## a-InGaZnO₄ (cooling rate 270 K/ps), O atom (neighbours Ga at 1.90 Å (which has 3 O), Zn at 1.98 Å (4 O), Zn at 2.02 Å (4 O), In at 2.15 Å (5 O); 2.28 Å from the defect) at an O vacancy (charge +1; the missing O was bonded to 1 In and 2 Ga; nearest metals Ga at 1.5 Å, Ga at 1.7 Å, In at 2.4 Å, In at 3.4 Å and In at 3.7 Å)
r2SCAN results
remark: a learned potential made the glass; this form is never the stable one in HSE06
s-orbital spin population in the atom's PAW sphere: 0.006 electrons
α minus β p-electron population in the atom's PAW sphere: 0.068 electrons